compound & symmetry & theory & valence-band spin splitting Δ$_{v}$ [meV] & spin-splitting parameter α of the valence band [eV Å] & spin splitting of the conduction band [meV] & spin-splitting parameter α of the conduction band [eV Å] \\
\hline
PoCl & C2/m & r2SCAN+SOC & 0.00 & 0.00 & 0.00 & 0.00 \\
C4H2Cl2O3 & P-1 & r2SCAN+SOC & 0.00 & 0.00 & 0.00 & 0.00 \\